Computed values

the (001) AlSn₄ surface (space group No. 68) (film thickness 13.2 Å) was studied in DFT (r2SCAN) (remark: doubtful), where its electronic DOS in a window of about ±0.2 eV centered on the Fermi energy equals 0.449 states/eV per atom.
the (110) SrCaAuN surface (space group No. 63) (film thickness 10.8 Å) was studied in HISS, where its theoretical E_gap equals 0.53 eV.
Neutral Ga on the Zn site (4-fold site) in Ba₂Pd₄Zn₃Ga (space group No. 115) (periodic cell with 30 atoms) was studied in DFT (r2SCAN), where its average outward relaxation of the first-neighbor shell around the defect equals -0.030 Å and its max. displacement of host atoms equals 0.048 Å.
A Pt substitutional on Ni in Ni₂SiO₄ (space group No. 227) (1/8 substitution) was studied in hybrid DFT (HSE06), where its average nearest-neighbor distance at the 6-coordinate dopant site equals 2.221 Å and its relative change in mean atomic volume equals 3.707 %.
Mo3VTe2Se6 (space group Pm) was studied in DFT-LDA (remark: doubtful: it includes the strain energy of another functional's geometry), where its E_form equals -0.60 eV per atom.
ZrFeSb (space group No. 186) was studied in GAM (remark: doubtful: it includes the strain energy of another functional's geometry), where its E_form equals -0.10 eV per atom.
A Pt substitutional on Nb in cubic Nb₃Sn (1/24 substitution) was studied in DFT (r2SCAN), where its electronic DOS in a window of about ±0.4 eV centered on the Fermi energy equals 0.904 states/eV per atom.
Within DFT-LDA, the (010) CdSnO₃ surface (space group No. 11) (film thickness 11.4 Å) is found to have an EA of 5.39 eV.
Within DFT (PBEsol), the (100) Fe₇Co surface (space group No. 139) (film thickness 4.0 Å) is found to have a theoretical E_gap of 0.00 eV.
InAl₅N₃As₃ (space group No. 8) was studied in SOGGA (remark: doubtful: it includes the strain energy of another functional's geometry), where its E_form equals -0.42 eV per atom.
Within DFT (PBEsol), an Ag substitutional on Cd (site 1 of 2) in Mg₂CdZnO₄ (space group No. 6) (1/4 substitution) is found to have an energy of substitution of 2.83 eV.
A neutral vacant Hf site (14-fold site) in Hf₆FeSe₂ (space group No. 157) (periodic cell with 27 atoms) was studied in r²SCAN-L, where its electronic DOS in a window of about ±0.4 eV centered on the Fermi energy equals 0.684 states/eV per atom.